Simulation summary

- Ca2SeS (space group P4/mmm): rSCAN hole effective mass (harmonic mean over directions) 0.459 m_0